[optPBE-vdW] hexagonal YTeH in P6_3/mmc: lowest optical-branch frequency at the BZ center (negative for an imaginary mode) = 91.28 cm⁻¹
[PET-OMat-S (machine-learned potential)] rhombohedral Si4As7N in R3: lowest optical-branch frequency at the BZ center (negative for an imaginary mode) = 79.05 cm⁻¹
[MACE-MPA-0 (machine-learned potential)] rhombohedral Cd2YSbO6 in R3: lowest optical-branch frequency at the BZ center (negative for an imaginary mode) = 80.29 cm⁻¹
[SG4] orthorhombic Al3InP2SbAs in Amm2, under 4.5 GPa pressure: lowest optical-branch frequency at the BZ center (negative for an imaginary mode) = -36.90 cm⁻¹
[r2SCAN meta-GGA] orthorhombic intermetallic Y2Co2In in Immm: lowest optical-branch frequency at the BZ center (negative for an imaginary mode) = 114.0 cm⁻¹
[MACE-MPA-0 (machine-learned potential)] SrMgInZn in R3m: lowest optical-branch frequency at the BZ center (negative for an imaginary mode) = 81.38 cm⁻¹
[DFT (PBEsol)] rhombohedral Al4In4NAs7 in R3m, under 2 GPa pressure: lowest optical-branch frequency at the BZ center (negative for an imaginary mode) = 24.77 cm⁻¹
[DFT (PBEsol)] tetragonal Ca2SiTe4 in I-42m: lowest optical-branch frequency at the BZ center (negative for an imaginary mode) = 20.71 cm⁻¹, average ε_∞ = 5.703, polarization-averaged long-wavelength refractive index = 2.388
[DFT (PBEsol)] tetragonal MgZnSn2As4 (magnesium zinc tin arsenide) in I-4, +1% (100) biaxial strain: lowest optical-branch frequency at the BZ center (negative for an imaginary mode) = 57.16 cm⁻¹
[SevenNet-0 (machine-learned potential)] Co4N in Pm-3m, +3% biaxial strain in the (111) plane, other dimensions held: lowest optical-branch frequency at the BZ center (negative for an imaginary mode) = 112.8 cm⁻¹
[PET-OMat-S (machine-learned potential)] tetragonal intermetallic Sc4HfCu in P4/mmm: lowest optical-branch frequency at the BZ center (negative for an imaginary mode) = 57.72 cm⁻¹
[r2SCAN meta-GGA] orthorhombic intermetallic W2Nb in Cmcm, -2.4% (100) biaxial strain: lowest optical-branch frequency at the BZ center (negative for an imaginary mode) = 123.1 cm⁻¹
[r2SCAN meta-GGA] orthorhombic intermetallic ZrPt in Pmma: lowest optical-branch frequency at the BZ center (negative for an imaginary mode) = 61.80 cm⁻¹
[PET-OMAD-S (machine-learned potential)] monoclinic Bi2Sc6PS3 in C2/m: lowest optical-branch frequency at the BZ center (negative for an imaginary mode) = 71.09 cm⁻¹
[DFT (PBEsol)] tetragonal RbNaCaH4 (rubidium sodium calcium hydride) in I4mm: lowest optical-branch frequency at the BZ center (negative for an imaginary mode) = -201.2 cm⁻¹, average ε_∞ = 3.234, polarization-averaged long-wavelength refractive index = 1.798, birefringence (n_e − n_o) = -0.015
[r2SCAN meta-GGA] hexagonal intermetallic SrPdNi4 in P-6m2: lowest optical-branch frequency at the BZ center (negative for an imaginary mode) = 82.11 cm⁻¹